Calculated properties

Crystal  Symmetry  System  Theory  Remark  Result
(1 0 2)-oriented HfZrO surface  P2$_1$/c, no. 14  -  r²SCAN  -  specific surface energy 1.99 J/m²
Al$_4$SnO$_7$  Pmn2$_1$, no. 31  Cu$_{\mathrm{Sn}}$ center  the study of a defect (r2SCAN, against HSE06's band edges)  -  defect formation energy at mid-gap under the most favorable growth conditions 2.01 eV
Ti$_4$SiN$_2$  Cmcm, no. 63  -  r²SCAN  -  particle elongation (Gibbs–Wulff construction) 1.24; flatness of the equilibrium crystal habit 1.012; Wulff area fraction of the main facet family 56 %; Wulff-shape surface energy Σγ_hkl A$_{hkl}$/ΣA_hkl 1.95 J/m²; energy of formation of a 5 nm nanocrystal -1.234 eV atom⁻¹; sphericity (Wulff construction) 0.89
SmInS$_3$  Pmc2$_1$, no. 26  -  HSE  4f levels left out  calculated energy gap 2.22 eV
Rb4CuSi2O7  P-1  -  HSE  -  calculated energy gap 3.81 eV
2H-YCuO$_2$  P6$_3$/mmc, no. 194  -  r²SCAN  -  E$_{form}$ -2.59 eV atom⁻¹
L12 Mn$_3$Sb  -  -  r²SCAN  -  volume per atom 16.3 Å³ per atom
Ti2NbPd  Fm-3m  (110) surface, slab: large  RPBE  -  DFT (RPBE) adsorption energy for H* -0.85 eV; DFT (RPBE) adsorption energy for S* -2.927 eV; ΔE_H* − ΔE_S* (RPBE) 2.08 eV
InAs$_2$Te  P4/mmm, no. 123  -  r2SCAN+rVV10  -  bulk modulus B 69 GPa
CdBe2Se3  Fdd2  -  HSE  -  E$_{form}$ -0.82 eV atom⁻¹
(1 1 4)-oriented Ca$_7$Ti$_8$SnO$_{24}$ surface  I-4m2, no. 119  -  r²SCAN  -  specific surface energy 1.10 J/m²
Ag2CdGeTe4  I-4  start: HSE06  GW (G0W0@HSE06)  -  calculated energy gap 1.03 eV